First-principles data

beta-SiC, C-site Mn; DD-RSH-CAM (remark: less sure for a partly filled d or f shell; a charge may not be stable; this method missed its lab check); trap level Et − Ev (3+/2+) 0.29 eV; trap depth Ec − Et (3+/2+) 2.16 eV
monoclinic HfO2 [P21/c], S on O's site, on the 4e site with 3 Hf + 1 O neighbours at a mean 2.19 Å; DD-RSH-CAM; trap level Et − Ev (4+/2+) 2.23 eV; trap depth Ec − Et (4+/2+) 4.56 eV; trap level Et − Ev (2+/0) 2.74 eV; trap depth Ec − Et (2+/0) 4.04 eV; trap level Et − Ev (0/2-) 6.35 eV; trap depth Ec − Et (0/2-) 0.43 eV